compound  space group  theory  volume [Å³ per atom]
Ti4Ta3Hg2B12  P-3m1  DFT-LDA  9.9
Al5GaIn5O18Sc  Cm  r²SCAN  11.8
Be2NdPt3  P6/mmm  r²SCAN  15.3
Ba2Cr2O13Ti4  C2/m  HSE  12.5